We ran r2SCAN on Y3S4 (space group I4/mmm) and found that its interband ε_2 at 0.5 eV is 1.1, its interband ε_2 at 0.75 eV is 0.33, its interband ε_2 at 1 eV is 0.12, its interband ε_2 at 1.25 eV is 0.05, its interband ε_2 at 1.5 eV is 0.04 and its interband ε_2 at 2 eV is 0.82.